Computed values

crystal, system, theory, remark, transition level above valence band of In0.5Ga0.5As (+2/+1) [eV], transition level above valence band of In0.5Ga0.5As (+1/0) [eV]
a Ga dangling bond (backed by two As and one O) with Si in place of the Ga near the interface of Al2O3 on cation-terminated In0.5Ga0.5As(001), "0.4 Å into the In0.5Ga0.5As from interface 1, the upper cation-terminated (001) face of In0.5Ga0.5As against Al2O3", HSE, one site in one model; the defect moves or rebonds away from this site; this method missed its lab check, 0.10, 0.28